Calculated properties

Q: What does SevenNet-0+D3(BJ) (machine-learned potential) give for Bi$_2$Ba$_5$OS (P4/mmm, #123)?
A: The softest optical mode frequency at q = 0 (negative if unstable) is -127.8 cm^-1.

Task: estimate the HSE06 result for Cd$_3$Hg$_2$Se$_4$Te (Imm2, #44) ((100)-plane biaxial strain: +2%).
Answer: calculated E$_{gap}$ 0.49 eV

Q: What does LDA give for Ni6InSb (P4/mmm)?
A: The calculated E$_{gap}$ is 0.00 eV.

In the lab, MnGe (B20, P213) shows a saturation moment per atom of 0.95 μB (in a saturating field, 5 K, approximate; field-induced technical saturation above about 13 T, helimagnet, magnetization curves).
Task: estimate the r2SCAN result for B20 manganese monogermanide (all spins aligned parallel).
Answer: net spin moment 1.23 μ_B/atom

Task: estimate the PBEsol result for Co$_2$MgO$_3$ (C2/m, #12).
Answer: ΔE$_f$ -1.33 eV per atom

Task: estimate the PBEsol result for KSeO$_4$ (P-1, #2).
Answer: calculated E$_g$^dir 3.239 eV

Task: estimate the PBEsol result for ZrScP$_2$ (R-3m, #166) (uniaxial strain ε = -1.2% along [0001]).
Answer: average volume per atom 17.9 Å³/atom

Q: What does r2SCAN give for HfZnO$_3$ (Pnma, #62)?
A: The absorption edge at α = 10 μm⁻¹ is 4.955 eV, the R at 589 nm is 13.47 %, the real part of the complex refractive index at 589 nm is 2.160, the Im(ñ) at 589 nm is 0.000, the real part of the complex refractive index at 193 nm is 2.741 and the Im(ñ) at 193 nm is 1.136.

Task: estimate the PET-MAD-S 1.6 (machine-learned potential) result for AgLiSc$_2$Te$_4$ (Ima2, #46).
Answer: ΔE$_f$ -1.15 eV per atom

Task: estimate the PET-OMat-S (machine-learned potential) result for RuAlTi$_2$N$_4$ (P-6m2, #187).
Answer: ΔE$_f$ -0.74 eV per atom

Q: What does PBEsol give for Al$_3$Ir (P6$_3$/mmc, #194)?
A: The DOS near E$_F$ (about ±0.2 eV) is 0.240 states/eV per atom.

Task: estimate the PET-MAD-S 1.6 (machine-learned potential) result for ScBN2 (P3m1) (remark: without LO-TO splitting).
Answer: highest optical phonon frequency at Γ 1119 cm^-1